First-principles data

Compound  System  Method  Remark  Lower limit of log10 of the uptake rate on TiN(100) over that on SiO2 (150 °C)  Upper limit of log10 of the uptake rate on TiN(100) over that on SiO2 (150 °C)
TiN(100) (bare) versus OH-terminated a-SiO2 at 4.1 per nm²  initial uptake of (2,4-dimethylpentadienyl)(ethylcyclopentadienyl)ruthenium after the inhibitor ethanol (100 Pa; a full layer wherever it stays), precursor at 10 Pa  transition-state theory on r2SCAN+rVV10 (no better than guessing on published processes)  this method missed its lab check on sticking probabilities; first steps on ideal surfaces, not a film's selectivity; one patch of a glass that a learned potential made; the limits are for a further step that takes 1 s or no time; the slab has a lower form; this approach missed its lab check on selectivity; uptake on SiO2 is rough; uptake on TiN(100) is rough  -73.7  -66.0